First-principles data

[hybrid DFT (HSE06)] Hf3Rh2PdGaAl2 (space group Amm2), (010) surface, 6.2 Å film: calculated band gap = 0.00 eV
[DFT (PBEsol)] CsHO (space group Pnma), (100) surface, 4.4 Å film: calculated band gap = 2.70 eV
[hybrid DFT (HSE06)] Ba2Zn2Al (space group C2/m), (010) surface, 9.9 Å film: calculated band gap = 0.00 eV
[DFT (PBEsol)] hafnium zinc nitride (Hf2ZnN) (space group Cmcm): calculated band gap = 0.00 eV
[DFT (r2SCAN)] yttrium aluminum oxide (Y4Al2O) (space group I4/mmm), (100) surface plane, 11.4 Å thick film: calculated band gap = 0.00 eV
[HSEsol] BaAs2Te2Se6 (space group P-1): calculated band gap = 1.21 eV
[DFT (r2SCAN)] iridium rhodium sulfide (Ir2RhS8) (space group P-1): calculated band gap = 0.00 eV
[DFT (PBEsol)] titanium cobalt nickel silicide (Ti2Co2NiSi4) (space group P-3m1), (11-20) surface plane, 5.7 Å thick film: calculated band gap = 0.00 eV
[hybrid DFT (HSE06)] In2AlF6 (space group C2/m): calculated band gap = 0.00 eV
[HSEsol] molybdenum aluminum antimonide (MoAlSb) (space group I4mm): calculated band gap = 0.00 eV
[hybrid DFT (HSE06)] BaAg2AlSe4 (space group I222), (100) surface, 10.4 Å film: calculated band gap = 0.00 eV
[HISS] VNICl3 (space group P-1): calculated band gap = 3.01 eV
[hybrid DFT (HSE06)] Ag2GeS2Te (space group Imm2), (010) surface plane, 11.9 Å thick film: calculated band gap = 1.11 eV
[optB86b-vdW] lithium azide (LiN3), (010) surface plane, 6.6 Å thick film: calculated band gap = 4.29 eV
[DFT (PBEsol)] double perovskite Ca2ScSbO6, (010) surface plane, 5.6 Å thick film: calculated band gap = 2.57 eV
[hybrid DFT (HSE06)] MgAg2SiTe4 (space group I-42m): calculated band gap = 1.39 eV